Simulation summary

the product complex of the gas-phase ligand exchange Ir(acac)3 + BH3 → IrH(acac)2 + BH2OC(CH3)(CHC(CH3)(O)), singlet; acac: acetylacetonate
functional: ωB97X-D3(BJ)
Ir-O bond length (bond that breaks during the reaction): 4.40 Å
Ir–O Mayer BO (bond cleaved in the reaction): 0.00
B-H bond length (bond that breaks during the reaction): 4.26 Å
B–H Mayer BO (bond cleaved in the reaction): 0.00
distance between the Ir and H atoms that become bonded in the reaction: 1.52 Å
Ir-H MBO (bond formed on reaction): 1.01